DFT results

At the DFT-r2SCAN level, LaRhPd4 [Cmmm] shows a real permittivity ε′ at 633 nm of -5.3 and a dielectric loss factor ε″ at 633 nm wavelength of 22.
At the r2SCAN+rVV10 level, Au<sub>3</sub>Sn<sub>2</sub>Sb<sub>2</sub> [C2/m, monoclinic] shows an antimony 5s occupation number per atom of 1.8, a band center ε_5s − E<sub>F</sub> of occupied Sb states of -9.59 eV, an antimony 5p occupation number per atom of 3.4 and a band center ε_5p − E<sub>F</sub> of occupied Sb states of -3.63 eV.
At the DFT-r2SCAN level, RbK2CmV2O8 [P-3m1, #164] shows a formation energy per atom of -2.73 eV/atom.
At the DFT-r2SCAN level, orthorhombic perovskite barium hafnium sulfide shows an electric field gradient V<sub>zz</sub> at Ba of 7.23 ×10²¹ V/m², an electric field gradient asymmetry η at the barium nucleus of 0.56, a Ba NQCC (absolute value) of 41.3 MHz, a Ba NQR frequency ν<sub>NQR</sub> (highest line) of 21.7 MHz, an electric field gradient V<sub>zz</sub> at Hf of -11.9 ×10²¹ V/m² and an electric field gradient asymmetry η at the hafnium nucleus of 0.76.
At the DFT-r2SCAN level, HfTaW<sub>14</sub> [Cmmm, orthorhombic] shows an unscreened Drude plasma frequency ħω_p of 6.12 eV, a localised surface plasmon Q factor (−ε<sub>1</sub>/ε<sub>2</sub>) for 633 nm light of 0.07, a total solar absorptance of an opaque surface of 37 %, a luminous transmittance T<sub>lum</sub> for a 10 nm thin film of 20 %, a width of the hyperbolic frequency range of 0.00 eV and a mean imaginary part of the interband dielectric function from 800 to 2500 nm of 34.
At the DFT-r2SCAN level, YRh<sub>2</sub>Si<sub>4</sub> [Pnma, orthorhombic] shows a density of states at the Fermi level of 0.18 per eV per atom.
At the DFT-r2SCAN level, Ti<sub>4</sub>NiCu [P4/mmm, tetragonal] shows a formation energy per atom of -0.20 eV/atom.
At the r2SCAN+rVV10 level, Au4SnBi2Sb [I4/mmm] shows a position of the reflectivity dip of 580 nm and a reflectivity at the dip of 79 %.
According to DFT-r2SCAN, MgSO4 [Pnma] has a C11 of 190 GPa, a C12 of 47.0 GPa, a C13 of 65.4 GPa, a C22 of 113 GPa, a C23 of 31.1 GPa and a C33 of 132 GPa.
According to DFT-r2SCAN, SrPtAsO<sub>6</sub> [P312, trigonal] has a mean Bader atomic volume of strontium of 17.7 Å^3, a mean Bader atomic volume of platinum of 12.2 Å^3, a mean Bader atomic volume of arsenic of 6.0 Å^3 and a mean Bader atomic volume of oxygen of 14.1 Å^3.
According to r2SCAN+rVV10, KTlZnCl<sub>6</sub> [P312, trigonal] has an average partial charge on potassium by Bader partitioning of 0.87 e, an average partial charge on thallium by Bader partitioning of 1.41 e, an average partial charge on zinc by Bader partitioning of 1.24 e and an average partial charge on chlorine by Bader partitioning of -0.59 e.
According to DFT-r2SCAN, Ni<sub>3</sub>Cu [R-3m, rhombohedral] has a magnetization of 0.55 T and a spin polarization ratio at the Fermi level of -70 %.
According to DFT-r2SCAN, Au5Sb [C2/m] has an average volume per atom of 18.8 Å³/atom.
At the DFT-r2SCAN level, PdPtCuIn [Pmmm, orthorhombic] shows an indium 5s occupation number per atom of 1.2, a band center ε_5s − E<sub>F</sub> of occupied In states of -6.44 eV, an indium 5p occupation number per atom of 2.1 and a band center ε_5p − E<sub>F</sub> of occupied In states of -4.35 eV.
According to DFT-r2SCAN, Sc<sub>6</sub>Zn<sub>2</sub>ON [Fm-3m, cubic] has a density of states at the Fermi level of 0.38 per eV per atom.
According to DFT-r2SCAN, CrRu<sub>5</sub>Al<sub>4</sub> [P4/mmm, tetragonal] has a chromium 3d occupation number per atom of 4.9, a band center ε_3d − E<sub>F</sub> of occupied Cr states of -2.40 eV, a ruthenium 4d occupation number per atom of 7.5, a band center ε_4d − E<sub>F</sub> of occupied Ru states of -2.35 eV, an aluminum 3p occupation number per atom of 2.0 and a band center ε_3p − E<sub>F</sub> of occupied Al states of -3.73 eV.
According to DFT-HSE06, GeNb<sub>3</sub>Te<sub>6</sub> [Pnma, orthorhombic] has a computed energy band gap of 0.00 eV.
At the r2SCAN+U level, NaPuCl<sub>5</sub> [C2/c, monoclinic] shows a plutonium 6d occupation number per atom of 2.2, a plutonium 5f occupation number per atom of 4.8, a DOS-weighted average of E − E<sub>VBM</sub> over occupied Pu 5f states of -1.74 eV, a chlorine 3p occupation number per atom of 5.4 and a DOS-weighted average of E − E<sub>VBM</sub> over occupied Cl 3p states of -1.49 eV.
At the DFT-r2SCAN level, NaMgHgSb [F-43m, cubic] shows an electron effective mass of 0.25 mₑ.
According to DFT-r2SCAN, Zr<sub>3</sub>CoNiIrAl<sub>3</sub> [P-6, hexagonal] has a relative change in magnetic moment per unit volumetric strain, (dM/M)/(dV/V) of 3.89 and a hydrostatic bulk modulus of 152 GPa.
At the r2SCAN+rVV10 level, CsNa<sub>2</sub>TeCl [Cmcm, orthorhombic] shows a mean Bader atomic volume of cesium of 40.2 Å^3, a mean Bader atomic volume of sodium of 10.7 Å^3, a mean Bader atomic volume of tellurium of 67.9 Å^3 and a mean Bader atomic volume of chlorine of 37.8 Å^3.
At the r2SCAN+rVV10 shifted to the HSE06 gap level, C<sub>12</sub>H<sub>13</sub>N<sub>7</sub>O<sub>3</sub> [P-1, triclinic] shows a refractive index at 589 nm for light polarized at 32° to a of 1.50, a n(589 nm) at 29° from the b axis of 1.95 and a refractive index n for 589 nm light polarised at 31° to the c axis of 1.97.
At the DFT-r2SCAN level, Sr3Zn4Ga2 [C2/m] shows a shear modulus of 23.1 GPa, a Young's modulus (Y) of 58.6 GPa, a Poisson's ratio (μ) of 0.27, a ρ of 5.07 g/cm3, a hydrostatic bulk modulus of 42.2 GPa and an elastic anisotropy (universal index) of 1.1.
At the r2SCAN+rVV10 level, Ba<sub>3</sub>O<sub>2</sub> [I4<sub>1</sub>md, tetragonal] shows a shear modulus of 6.9 GPa, a Young's modulus (Y) of 18.5 GPa, a Poisson's ratio (μ) of 0.34, a ρ of 4.05 g/cm3, a hydrostatic bulk modulus of 19.7 GPa and an elastic anisotropy (universal index) of 1.5.
At the DFT-r2SCAN level, Pd<sub>4</sub>GeSi<sub>3</sub> [Pm, monoclinic] shows a C11 of 237 GPa, a C12 of 128 GPa, a C13 of 106 GPa, a C22 of 180 GPa, a C23 of 141 GPa and a C33 of 235 GPa.
According to DFT-HSE06, CaIn<sub>2</sub>CrF<sub>6</sub> [Pmmn, orthorhombic] has a highest Cr on-site moment magnitude within atom-centered spheres of 3.08 μ_B.
According to r2SCAN+rVV10, C<sub>6</sub>H<sub>8</sub>CdN<sub>10</sub>O<sub>4</sub> [C2/c, monoclinic] has an electron effective mass of 25.00 mₑ.
At the DFT-r2SCAN level, neodymium oxytungstate (Nd<sub>2</sub>WO<sub>6</sub>) [C2/c, monoclinic] shows an electric field gradient V<sub>zz</sub> at W of 28.7 ×10²¹ V/m² and an electric field gradient asymmetry η at the tungsten nucleus of 0.50.
According to r2SCAN+rVV10, Sr<sub>4</sub>PbTe<sub>5</sub> [I4/mmm, tetragonal] has a bulk modulus K of 38 GPa.
According to DFT-r2SCAN, RbSm(CO<sub>3</sub>)<sub>2</sub> [C2/c, monoclinic] has a m*<sub>h</sub> (18° off [101]) of 2.7 mₑ, a hole effective mass along the b axis of 4.8 mₑ and a m*<sub>h</sub> (6° off [10−1]) of 17 mₑ.
At the DFT-r2SCAN level, Sc<sub>6</sub>Pd<sub>5</sub>Ge [Immm, orthorhombic] shows a formation energy per atom of -0.89 eV/atom.
According to r2SCAN+rVV10, KNaPdTe<sub>2</sub> [Cmc2<sub>1</sub>, orthorhombic] has a potassium 3p occupation number per atom of 6.0, a DOS-weighted average of E − E<sub>VBM</sub> over occupied K 3p states of -13.94 eV, a palladium 4d occupation number per atom of 9.3, a DOS-weighted average of E − E<sub>VBM</sub> over occupied Pd 4d states of -2.43 eV, a tellurium 5s occupation number per atom of 1.8 and a DOS-weighted average of E − E<sub>VBM</sub> over occupied Te 5s states of -10.65 eV.